DFT results

| formula | method | result |
|---|---|---|
| pyrochlore Cd2Re2O7 | PBEsol | magnetic moment 0.00 μB/atom |
| Fe3Sn contact to AlN (0001) | r²SCAN | interface energy 2.12 J/m² |